First-principles data

* HfSnO4 (space group Cmmm): PBE V/N 12.7 Å³ per atom
* Ca<sub>2</sub>NI (space group R-3m), under uniaxial strain of -3% in the [11-20] direction, other dimensions fixed: r2SCAN+D4 theoretical smallest direct gap 2.703 eV
* CuGaSiO4 (space group Cc, #9): PBEsol electron effective mass m* 1.25 m_e
* τ-manganese aluminum (space group P4/mmm): r²SCAN (remark: doubtful: it includes the strain energy of another functional's geometry) formation energy per atom -0.31 eV per atom [experimental value: MnAl (phase not stated): formation enthalpy = -43.4 kJ/mol]